The etch step H(g) → H (on the site's neighbour N), with the surface's Si-N parted (the first reaction of H• near the Si-N back bond of (*N)2SiF2; once the site has reacted with 1 HF) on a-Si₃N₄ with coverages of 4.3 nm⁻² for F and 4.3 nm⁻² for NH (near the site: one N that starts bonded to Si at 1.72, Si at 1.74 and Si at 1.77 Å, 1.16 nm² cell) was studied in r²SCAN+rVV10 (remark: one patch of a glass that a learned potential made; one site of one small amorphous model; the surface is metastable, as it has a lower form), where its N-H distance at the transition state (a bond that the reaction forms) equals 1.25 Å and its lower bound on the transition state's imaginary frequency equals 1063 cm-1.